Calculated properties

monoclinic Ba₂ZnSi₂ in C2/m, monoclinic by r2SCAN => electric field gradient Vzz at Zn 8.11 ×10²¹ V/m², electric field gradient asymmetry η at the zinc nucleus 0.05, magnitude of the Zn quadrupole coupling constant 23.9 MHz, highest ν_NQR(Zn) 7.17 MHz
cubic K₂CeUO₆ in Fm3̄m, cubic by r2SCAN => electric field gradient Vzz at K 0.00 ×10²¹ V/m², electric field gradient Vzz at Ce 0.00 ×10²¹ V/m², electric field gradient Vzz at U 0.00 ×10²¹ V/m², electric field gradient Vzz at O 1.59 ×10²¹ V/m², electric field gradient asymmetry η at the oxygen nucleus 0.00, magnitude of the O quadrupole coupling constant 0.985 MHz
monoclinic Na₃Bi₂ScSe₆ in C2/m, monoclinic by r²SCAN+rVV10 => electric field gradient Vzz at Bi -0.98 ×10²¹ V/m², electric field gradient asymmetry η at the bismuth nucleus 0.64, magnitude of the Bi quadrupole coupling constant 9.97 MHz, highest ν_NQR(Bi) 1.61 MHz, electric field gradient Vzz at Sc 0.065 ×10²¹ V/m², electric field gradient asymmetry η at the scandium nucleus 0.72
cubic V₆IrGe in Pm3̄, cubic by r2SCAN => electric field gradient Vzz at V -2.93 ×10²¹ V/m², electric field gradient asymmetry η at the vanadium nucleus 0.89, magnitude of the V quadrupole coupling constant 3.69 MHz, highest ν_NQR(V) 0.723 MHz, electric field gradient Vzz at Ir 0.00 ×10²¹ V/m², electric field gradient Vzz at Ge 0.00 ×10²¹ V/m²